DFT results

Q: What does DFT-r2SCAN give for Si(Ni) in trinickel silicide (Pm-3m)?
A: The relaxation volume (216-site supercell) is 1.8 Å³, the distance from the defect atom to the nearest Ni atom is 2.37 Å and the Bader charge of the Si defect atom is 0.45 e.

Q: What does DFT-r2SCAN give for substitutional copper on the boron site in cubic BN (ground-state structure at each charge state q) (remark: not checked against measurements)?
A: The relaxation volume (charge -2, Fermi level at the valence band top) is 10.2 Å³, the relaxation volume (charge -2, Fermi level at the conduction band bottom) is 9.2 Å³, the slope of the formation energy with tensile biaxial strain in the (001) plane (charge -2, Fermi level at the valence band top) is -394 meV/% and the slope of the formation energy with tensile strain under uniaxial stress along [110] (charge -2, Fermi level at the valence band top) is -198 meV/%.

Task: estimate the DD-r²SCAN result for In(Zr) in monoclinic zirconia (P21/c) (lowest-energy structure taken separately for each charge) (remark: not checked against measurements).
Answer: relaxation volume (charge -1, Fermi level at the valence band top) 3.4 Å³, relaxation volume (charge -1, Fermi level at the conduction band bottom) 3.1 Å³, slope of the formation energy with tensile biaxial strain in the (001) plane (charge -1, Fermi level at the valence band top) -62 meV/% and slope of the formation energy with tensile strain under uniaxial stress along [100] (charge -1, Fermi level at the valence band top) -52 meV/%

Q: What does DFT-r2SCAN give for Ag(Si) in α-quartz silica (P3221) (lowest-energy structure taken separately for each charge) (remark: depends on the cell's size; not checked against measurements)?
A: The relaxation volume (charge -1, Fermi level at the valence band top) is 27.5 Å³, the relaxation volume (charge -1, Fermi level at the conduction band bottom) is 12.5 Å³, the slope of the formation energy with tensile biaxial strain in the (001) plane (charge -1, Fermi level at the valence band top) is -87 meV/%, the slope of the formation energy with tensile strain under uniaxial stress along [100] (charge -1, Fermi level at the valence band top, minimum over orientations) is -40 meV/% and the slope of the formation energy with tensile strain under uniaxial stress along [100] (charge -1, Fermi level at the valence band top, maximum over orientations) is -29 meV/%.

Task: estimate the DFT-r2SCAN result for W on Cu's site in CuAl (C2/m) (the 4i Cu site whose nearest neighbor is Al at 2.38 Å, cell with β = 125°).
Answer: relaxation volume (240-site supercell) 11.0 Å³, distance from the defect atom to the nearest Al atom 2.48 Å, displacement of the W defect atom from the center of its site 0.22 Å and Bader charge of the W defect atom -3.57 e

Task: estimate the DFT-r2SCAN result for Zr(Ru) in ruthenium aluminide (Pm-3m).
Answer: relaxation volume (216-site supercell) 11.1 Å³, distance from the defect atom to the nearest Al atom 2.80 Å and Bader charge of the Zr defect atom 1.31 e

Task: estimate the DD-r²SCAN result for v(Ge) in germanium-I (lowest-energy structure taken separately for each charge) (remark: the spin is unsure).
Answer: relaxation volume (charge -2, Fermi level at the valence band top) -17.5 Å³, relaxation volume (charge -2, Fermi level at the conduction band bottom) -32.9 Å³, slope of the formation energy with tensile biaxial strain in the (001) plane (charge -2, Fermi level at the valence band top, minimum over orientations) 64 meV/%, slope of the formation energy with tensile biaxial strain in the (001) plane (charge -2, Fermi level at the valence band top, maximum over orientations) 187 meV/%, slope of the formation energy with tensile strain under uniaxial stress along [110] (charge -2, Fermi level at the valence band top, minimum over orientations) 31 meV/% and slope of the formation energy with tensile strain under uniaxial stress along [110] (charge -2, Fermi level at the valence band top, maximum over orientations) 92 meV/%

Q: What does DFT-r2SCAN give for interstitial Ar in diamond cubic Si (Fd-3m) (in the lowest form on its migration path) (remark: a rival form or path lies close; this method missed its lab check)?
A: The relaxation volume (charge 0) is 25.0 Å³.